Computed values

amorphous SiO$_{2}$ structure of typical density obtained via bond-switching moves, one Kr atom, bottleneck of one cell, ring = 8 Si + 8 O, d(bottleneck center–nearest atom) = 2.04 Å in the unperturbed host, guest–host d$_{min}$ = 2.70 Å for Kr···O; PBE0-D3(BJ) on r²SCAN+rVV10 geometries (remark: the same calculation in r2SCAN+rVV10 missed its lab check on average over such films; the glass is a bond-switching model); overall permeation barrier along the optimal minimum-energy path (MEP) through the glass, referenced to the isolated gas species 1.73 eV; diffusion activation energy E$_{D}$ (maximum along the most favourable pathway through the glass, measured from the most stable site) 2.00 eV